Simulation summary

Within r²SCAN ΔSCF on r²SCAN+rVV10 geometries, a surface Ta atom (bonded to H and 10 Ta; level with the adsorbate-free surface's top heavy atom; one of 2 alike) beside the adsorbed product of the step SiHMe3 → SiMe3* + H* on bare Ta(110) (coverage 0.81 per nm²) (remark: its lab check passed, but had no case like this; the product may have lower forms) is found to have a Ta 4f7/2 core-level binding energy relative to EF (calibrated against one experimental peak) of 21.94 eV, a ΔEB(Ta 4f7/2) relative to the substrate line of 0.38 eV, a Ta 4f7/2 XPS shift due to initial-state effects, measured from the substrate's own peak of 0.47 eV and a relaxation contribution to the Ta 4f7/2 chemical shift with respect to the substrate peak of -0.09 eV.